First-principles data

compound & theory & remark & energy of the substitutional F above the most stable state of F there [eV] & energy of the pair of substitutional F and a vacancy on Ir sites above the most stable state of F there [eV] & energy of the interstitial F above the most stable state of F there [eV] \\
\hline
F transport along the Σ7 symmetric tilt grain boundary of fcc Ir (boundary plane (321), tilt axis [$\bar{1}$11]) & DFT (PBEsol) & the same calculation in r2SCAN missed its lab check & 0.00 & 0.54 & 1.18 \\